Computed values

α-phase Al2O3(0001), bare before modification, O replaced by 2 F, 0.7 per nm², recoil ejection of F from the surface, momentum imparted along the outward normal to F lying 2.33 Å below the uppermost atom and held to the surface by 3 F-Al bonds, 1.37 nm² surface cell at 0 K; r2SCAN+rVV10 on r2SCAN geometries (remark: not checked against measurements); frozen-atom removal energy (to take neutral F far away with every atom frozen): 7.99 eV